Simulation summary

HSE06 on r2SCAN geometries predicts that GaP (F-43m) with 6.25% of the Ga atoms replaced by Cd (1.5×10²¹ cm⁻³) (periodic array of neutral dopants, at the undoped r2SCAN lattice, no spin-orbit coupling) (remark: this method missed its lab check) has an optical effective mass of the holes of 0.493 m_e and a unscreened plasma energy of 2.08 eV.